Calculated properties

DFT (r2SCAN) predicts that ordered Cs₀.₅K₀.₅Ge in P23, #195 has a theoretical density of 3.57 g/cm³, a ΔE vs. competing phases of 15 meV/atom and a cohesive energy (E_coh) of 2.61 eV/atom.
DFT (r2SCAN) gives Sc₄RbS₆ in C2/m, #12 a theoretical density of 3.06 g/cm³, a ΔE vs. competing phases of 5 meV/atom, a cohesive energy (E_coh) of 5.29 eV/atom and a DOS(E_F) of 0.24 per eV per atom.
DFT (r2SCAN) gives In₇Nb₁₂Ta₁₂C₁₂ in R3m, #160 a theoretical density of 10.87 g/cm³, a ΔE vs. competing phases of 10 meV/atom, a cohesive energy (E_coh) of 7.08 eV/atom and a DOS(E_F) of 0.35 per eV per atom.
DFT (r2SCAN) predicts that ordered K₀.₇₅Na₀.₂₅C₆ in Pmm2, #25 has a theoretical density of 2.15 g/cm³, a ΔE vs. competing phases of 24 meV/atom, a cohesive energy (E_coh) of 6.68 eV/atom and a DOS(E_F) of 0.24 per eV per atom.
DFT (PBEsol) gives GaCu₂ in R3m, #160 a theoretical density of 8.68 g/cm³ and a DOS(E_F) of 0.18 per eV per atom.
r2SCAN+rVV10 gives GaInCuAgS₄ in I4̄, #82 a theoretical density of 4.77 g/cm³, a ΔE vs. competing phases of 6 meV/atom and a cohesive energy (E_coh) of 3.79 eV/atom.
DFT (r2SCAN) gives VGd₂O₂Se₂ in C2/m, #12 a theoretical density of 7.21 g/cm³, a ΔE vs. competing phases of 39 meV/atom and a cohesive energy (E_coh) of 5.99 eV/atom.
r2SCAN+rVV10 gives Pt₆MoNb in P4/mmm, #123 a theoretical density of 18.49 g/cm³, a ΔE vs. competing phases of 34 meV/atom, a cohesive energy (E_coh) of 6.69 eV/atom and a DOS(E_F) of 0.61 per eV per atom.
r2SCAN+rVV10 predicts that Al2SnS4 in Pnna has a theoretical density of 3.06 g/cm³, a ΔE vs. competing phases of 34 meV/atom and a cohesive energy (E_coh) of 4.34 eV/atom.
DFT (r2SCAN) predicts that Pd₂LaSr in Pmmn, #59 has a theoretical density of 6.86 g/cm³, a ΔE vs. competing phases of 6 meV/atom, a cohesive energy (E_coh) of 4.22 eV/atom and a DOS(E_F) of 0.65 per eV per atom.
r2SCAN+rVV10 gives CuN₂H₆Br in C2/c, #15 a theoretical density of 2.71 g/cm³, a ΔE vs. competing phases of 21 meV/atom and a cohesive energy (E_coh) of 3.36 eV/atom.
r2SCAN+rVV10 predicts that Ca2GeSe4 in Pnma has a theoretical density of 3.89 g/cm³, a ΔE vs. competing phases of 20 meV/atom and a cohesive energy (E_coh) of 4.20 eV/atom.
DFT (r2SCAN) predicts that Ta₄Ru₄La₃Sr₅O₂₄ in P1, #1 has a theoretical density of 7.72 g/cm³, a ΔE vs. competing phases of 74 meV/atom, a cohesive energy (E_coh) of 6.49 eV/atom and a DOS(E_F) of 0.23 per eV per atom.
DFT (PBEsol) predicts that delta-MoN in P6₃mc, #186 has a theoretical density of 9.29 g/cm³, a ΔE vs. competing phases of 11 meV/atom and a DOS(E_F) of 0.37 per eV per atom. As measured, MoN (hexagonal) has a density of 9.2 g/cm³ (298 K).
r2SCAN+rVV10 predicts that InLiSeS in P3̄m1, #164 has a theoretical density of 3.97 g/cm³ and a cohesive energy (E_coh) of 3.53 eV/atom.
r2SCAN+rVV10 predicts that HgLi₂GeTe₄ in I4̄2m, #121 has a theoretical density of 5.43 g/cm³, a ΔE vs. competing phases of 18 meV/atom and a cohesive energy (E_coh) of 2.75 eV/atom.